Simulation summary

Within LDA (VWN), Pt₃TeSe₅ in No. 156 ((0001) biaxial strain, ε = +2.4%) (remark: doubtful) is found to have a near-Fermi-level density of states (DOS, window half-width ≈ 0.2 eV) of 0.359 states/eV per atom.
TaWN2 in P-6m2 was studied in PBEsol, where its near-Fermi-level density of states (DOS, window half-width ≈ 0.2 eV) equals 0.408 states/eV per atom, its mean Fermi speed equals 5.549 10⁵ m/s, its direction-averaged Drude plasma frequency equals 5.946 eV, its in-plane Drude plasma frequency equals 5.930 eV, its intraband plasma frequency ωp (E ∥ c) equals 5.979 eV and its orientation-averaged ρλ product equals 8.454 10⁻¹⁶ Ω m².
Within PBE+D3(BJ), ReSeTe in P-3m1 is found to have a near-Fermi-level density of states (DOS, window half-width ≈ 0.2 eV) of 0.743 states/eV per atom.
ScAg₂ in No. 139 was studied in PBE, where its near-Fermi-level density of states (DOS, window half-width ≈ 0.2 eV) equals 0.425 states/eV per atom.
FePdB₂ in No. 119 (at the lattice parameters of FeNiB₂) was studied in PBEsol, where its near-Fermi-level density of states (DOS, window half-width ≈ 0.2 eV) equals 0.587 states/eV per atom, its spin polarization ratio near the Fermi energy equals -70.76 % and its maximum local spin moment equals 0.710 μ_B.
Within LDA, Cr₂In in No. 139 is found to have a near-Fermi-level density of states (DOS, window half-width ≈ 0.2 eV) of 0.927 states/eV per atom and a mean Fermi speed of 2.832 10⁵ m/s.
Within LDA, Fe₄Co in No. 166 ((0001) biaxial strain, ε = -2.4%) (remark: doubtful) is found to have a near-Fermi-level density of states (DOS, window half-width ≈ 0.2 eV) of 1.529 states/eV per atom.
Within PW91, PbSn in No. 166 (starting from the CuPt-type structure) is found to have a near-Fermi-level density of states (DOS, window half-width ≈ 0.2 eV) of 0.532 states/eV per atom.
Within PBEsol, ZrSi₂ in No. 70 is found to have a near-Fermi-level density of states (DOS, window half-width ≈ 0.2 eV) of 0.329 states/eV per atom.
Within LAK, MoZrN₂ in No. 194 is found to have a near-Fermi-level density of states (DOS, window half-width ≈ 0.2 eV) of 0.226 states/eV per atom.
BaCoFeAs₂ in No. 119 was studied in PBE, where its near-Fermi-level density of states (DOS, window half-width ≈ 0.2 eV) equals 0.566 states/eV per atom.
Within LDA, HgBa₂CuO₄ in No. 123 ((001) biaxial strain, ε = -3%) is found to have a near-Fermi-level density of states (DOS, window half-width ≈ 0.2 eV) of 0.143 states/eV per atom, a strain energy per atom of 19.82 meV/atom and a mean in-plane stress (negative in compression) of -6.293 GPa.
Within PBE, simple cubic Sb (remark: doubtful) is found to have a near-Fermi-level density of states (DOS, window half-width ≈ 0.2 eV) of 0.515 states/eV per atom.
ZrS₂ in No. 225 was studied in vdW-DF-cx (remark: doubtful), where its near-Fermi-level density of states (DOS, window half-width ≈ 0.2 eV) equals 0.184 states/eV per atom.
Within PBE, HfTiSiGe in Pmm2 (at 2 GPa) is found to have a near-Fermi-level density of states (DOS, window half-width ≈ 0.2 eV) of 0.515 states/eV per atom.
Within PBEsol, WTi₂ZrN₄ in No. 10 (at the lattice parameters of CrTi₂ZrN₄) is found to have a near-Fermi-level density of states (DOS, window half-width ≈ 0.2 eV) of 0.397 states/eV per atom.
Within PBE, HfZrW₂Nb₂ in No. 44 is found to have a near-Fermi-level density of states (DOS, window half-width ≈ 0.2 eV) of 0.905 states/eV per atom.
ScNbGa₂ in No. 123 was studied in PBE+D2, where its near-Fermi-level density of states (DOS, window half-width ≈ 0.2 eV) equals 0.677 states/eV per atom and its mean Fermi speed equals 2.900 10⁵ m/s.
Within WC, GaN in Fm-3m (on the lattice of ScN) is found to have a near-Fermi-level density of states (DOS, window half-width ≈ 0.2 eV) of 0.264 states/eV per atom and a mean Fermi speed of 3.096 10⁵ m/s.
MnMo in No. 221 was studied in revTPSS, where its near-Fermi-level density of states (DOS, window half-width ≈ 0.2 eV) equals 1.333 states/eV per atom and its mean Fermi speed equals 3.678 10⁵ m/s.
Within PBE, Na2Au in I4/mcm is found to have a near-Fermi-level density of states (DOS, window half-width ≈ 0.2 eV) of 0.290 states/eV per atom.
Within PBEsol, Sr₂TiRuO₆ in No. 123 ((001) biaxial strain, ε = -2.25%) is found to have a near-Fermi-level density of states (DOS, window half-width ≈ 0.2 eV) of 0.305 states/eV per atom, a strain energy per atom of 17.39 meV/atom and a mean in-plane stress (negative in compression) of -10.81 GPa.
Within PBEsol, GeMo3C3Sn in P3m1 is found to have a near-Fermi-level density of states (DOS, window half-width ≈ 0.2 eV) of 0.530 states/eV per atom.
Within PBE, HfZrN₂ in No. 187 is found to have a near-Fermi-level density of states (DOS, window half-width ≈ 0.2 eV) of 0.271 states/eV per atom and a mean Fermi speed of 4.711 10⁵ m/s.
TaNbC₂ in No. 187 was studied in r²SCAN, where its near-Fermi-level density of states (DOS, window half-width ≈ 0.2 eV) equals 0.349 states/eV per atom and its mean Fermi speed equals 4.751 10⁵ m/s.
FePd in R-3m was studied in r²SCAN, where its near-Fermi-level density of states (DOS, window half-width ≈ 0.2 eV) equals 0.854 states/eV per atom, its mean Fermi speed equals 3.946 10⁵ m/s, its spin polarization ratio near the Fermi energy equals -68.96 % and its maximum local spin moment equals 3.161 μ_B. Experiment gives FePd (CuAu (L1_0) type, ordered, P4/mmm) an ordered moment of 2.9 μB (for Fe, extrapolated to 0 K, neutron diffraction and magnetization).
CdSnTe₂ in No. 99 was studied in LDA, where its near-Fermi-level density of states (DOS, window half-width ≈ 0.2 eV) equals 0.434 states/eV per atom.
TiSnSe4 in P2/m was studied in rev-vdW-DF2, where its near-Fermi-level density of states (DOS, window half-width ≈ 0.2 eV) equals 0.317 states/eV per atom.
Within PBEsol, AuBiSSe in No. 160 is found to have a near-Fermi-level density of states (DOS, window half-width ≈ 0.2 eV) of 0.214 states/eV per atom and a mean Fermi speed of 6.066 10⁵ m/s.
Within r²SCAN, NaZn₂ in No. 191 is found to have a near-Fermi-level density of states (DOS, window half-width ≈ 0.2 eV) of 0.337 states/eV per atom and a mean Fermi speed of 9.510 10⁵ m/s.
Pb₃Hg₂Te₅ in No. 12 ((100) biaxial strain, ε = +2.4%) was studied in PBEsol, where its near-Fermi-level density of states (DOS, window half-width ≈ 0.2 eV) equals 0.311 states/eV per atom, its strain energy per atom equals 5.754 meV/atom and its mean in-plane stress (negative in compression) equals 1.242 GPa.
Ti₂PtS₂Se₄ in No. 156 was studied in rev-vdW-DF2, where its near-Fermi-level density of states (DOS, window half-width ≈ 0.2 eV) equals 0.259 states/eV per atom.